First-principles data

* non-crystalline InGaZnO4 carrying 6.9 OH per nm² of surface, N atom (in C12H33HfN4; bonded to H, 2 C and Hf) of reacted Hf(NEtMe)4 (turned into C12H33HfN4 (with H from the slab, on Ga and O)), coverage = 0.43/nm2: r2SCAN+rVV10 (remark: one small patch, and a learned potential made the glass; the surface is metastable, as it has a lower form; other products may be lower) bond length N-H 1.02 Å, bond length N-C 1.48 Å, bond length N-Hf 2.41 Å, height above the adsorbate-free surface's top heavy atom 1.2 Å
* the reaction NiCp(NO)* → Ni(cyclo[CCHCHCHCH])(NO)* + H* on Ni-terminated δ-Ni2Si(100) (axes b < a < c) precovered with 3.8 Cl per nm², 1.05 nm² cell: r2SCAN+rVV10//rev-vdW-DF2 (remark: the same calculation in rev-vdW-DF2 missed its lab check on clean surfaces' barriers; the layer rearranges into a higher form than its reference, and a lower one may exist; no saddle was found on the path) energy of the proposed path's top relative to the gas-phase reactant -1.52 eV, energy of the proposed path's top less that on the clean surface, both relative to the gas 0.70 eV
* MFM capacitor at 0 V (ferroelectric: Pca21 Hf0.5Zr0.5O2 (001), both electrodes: Si-terminated CoSi2 (001)), 8 cation planes thick, ordered alloy, fluorite-type CoSi2 strained to fit the film, abrupt single-domain model, polarization counted from cubic fluorite, with 1/2 H added for each outermost cation at its top interface, polarized away from the top interface, at the interface that the polarization points toward: r2SCAN+rVV10 (remark: not checked against measurements; the electrode is strained by up to 5.1%) areal density of contacts from the film's O to the electrode's Si 7.6 per nm², shortest length of contacts from the film's O to the electrode's Si 1.73 Å, mean length of contacts from the film's O to the electrode's Si 1.73 Å, areal density of contacts from the film's Hf to the electrode's Si 15.1 per nm², shortest length of contacts from the film's Hf to the electrode's Si 2.82 Å, mean length of contacts from the film's Hf to the electrode's Si 2.95 Å
* SiH2I–I bond-breaking step SiH2I2* → SiH2I* + I* on Si-terminated TaSi2(10-12) with 3.9 N(CH3)2 nm⁻² preadsorbed, slab area 1.53 × 10⁻¹⁴ cm² per cell: rev-vdW-DF2 (remark: this method missed its lab check on clean surfaces' barriers; an adsorbed state may be short-lived; it may split as it lands; the layer rearranges into a higher form than its reference, and a lower one may exist; only an estimate, as no saddle converged) activation barrier from the adsorbed reactant 0.78 eV
* tetragonal (P42/nmc) Hf0.75Zr0.25O2 with Ti on 3.12% of the cation sites, stress-free, one quasi-random Hf23Zr8TiO64 cell: DFT (LDA) (remark: the same calculation in r2SCAN+rVV10 missed its lab check) energy relative to the polar Pca21 phase 48.2 meV per formula unit
* bare GeO2(110) in the rutile structure, ordered monolayer of the amine C8H19N (R-NH2 → RNH2*, R = octyl), surface density 2.8 molecules per nm², 1 in each cell: BEEF-vdW on rev-vdW-DF2 geometries (remark: this kind of calculation missed its lab check; sensitive to the slab's thickness; such changes were mostly too negative) change in work function on coating (the step in the vacuum level, with no band bending) -2.77 eV
* β-Ga2O3, S(O)-Zn(Ga) complex, charge +3, at a 6-fold site of Ga and a 4-fold site of O, C1 but nearly Cs symmetry, local vibrational mode: the 2nd highest of 2, an asymmetric O-S-O stretch: DFT (r2SCAN) share of the mode's kinetic energy (on an O 1.58 Å from the defect's S, the higher in share of 2 such) 0.39, share of the mode's kinetic energy (on the defect's S) 0.33, share of the mode's kinetic energy (on an O 1.58 Å from the defect's S, the lower in share of 2 such) 0.20
* amorphous In-Zn oxide (In:Zn = 1:3), O atom (bonded to 2 In and 1 Zn; 3.86 Å from the defect) at an O vacancy (charge +2; the missing O was bonded to 1 In and 3 Zn; nearest metals Zn at 2.3 Å, Zn at 2.3 Å, Zn at 2.5 Å, In at 2.5 Å and Zn at 3.1 Å): DFT (r2SCAN) (remark: not checked against measurements; a learned potential made the glass; includes a lasting rearrangement of the glass; without the cell's charged background, about 0.2 eV higher per unit of positive charge; with the core hole its sign may differ) initial-state O 1s binding-energy shift (relative to its element's mean in the defect-free film) -0.10 eV, initial-state O 1s binding-energy shift (relative to the same atom without the defect) 0.08 eV
* amorphous gallium zinc oxide with an atomic Ga:Zn ratio of 1:2, O atom (neighbours Ga at 1.83 Å (which has 5 O), Zn at 1.86 Å (4 O), Zn at 2.01 Å (4 O); 2.68 Å from the defect) at an O vacancy holding one H (charge -1; as H on metal; the missing O was bonded to 4 Zn; nearest metals Zn at 1.7 Å, Zn at 2.0 Å, Zn at 2.3 Å, Zn at 2.7 Å and Zn at 3.3 Å): DFT (r2SCAN) (remark: not checked against measurements; a learned potential made the glass; it may ionize in a larger cell; metals trap two of the electrons, and in HSE06 such forms are almost never as stable as charge +1; includes a lasting rearrangement of the glass; without the cell's charged background, about 0.2 eV higher per unit of positive charge; with the core hole its sign may differ) initial-state O 1s binding-energy shift (relative to its element's mean in the defect-free film) -0.21 eV, initial-state O 1s binding-energy shift (relative to the same atom without the defect) -0.65 eV
* antipolar orthorhombic Pbca Hf0.75Zr0.25O2 with a gallium cation fraction of 6.25% and a compensating oxygen-vacancy concentration of 1.56% of O sites, cell and ions relaxed to zero stress, single Hf23Zr7Ga2O63 SQS cell: DFT-PBEsol (remark: not checked against measurements) energy relative to the polar Pca21 phase -4.7 meV per formula unit
* amorphous HfO2 on an amorphous In3GaZn2O8 substrate, O atom (bonded to 1 Zn at 1.99 Å and 3 In at 2.10 to 2.27 Å; 0.2 Å from the defect's centre; 4.1 Å into the amorphous In3GaZn2O8 from the interface) at an O vacancy (charge +2; 4.0 Å into the amorphous In3GaZn2O8 from the interface) in a stack: PBEsol ΔSCF on HSE06 geometries (remark: atoms' shifts narrowly missed their lab check; one small model of the interface; atoms move off their sites; the defect has rebonded away from its first site) core-level O 1s binding-energy shift (relative to the mean line inside the amorphous In3GaZn2O8 without the defect) 0.67 eV, initial-state part of the O 1s shift (relative to the mean line inside the amorphous In3GaZn2O8 without the defect) 0.88 eV, final-state (screening) part of the O 1s shift (relative to the mean line inside the amorphous In3GaZn2O8 without the defect) -0.21 eV
* sphalerite-structure AlN:(B,Lu) with 16.7 at.% B and 16.7 at.% Lu relative to all cations, cell and ions relaxed to zero stress, single Al32B8Lu8N48 SQS cell: DFT (r2SCAN) (remark: not checked against measurements) lattice constant a 4.407 Å